Computed values

r²SCAN+rVV10 run on NiAgGaAl (F-43m) finished: density of states N(E) averaged over approximately E_F ± 0.2 eV = 0.231 states/eV per atom, avg. Fermi velocity v_F = 11.02 10⁵ m/s
rSCAN run on NbW (#65) finished: density of states N(E) averaged over approximately E_F ± 0.2 eV = 0.633 states/eV per atom, avg. Fermi velocity v_F = 7.414 10⁵ m/s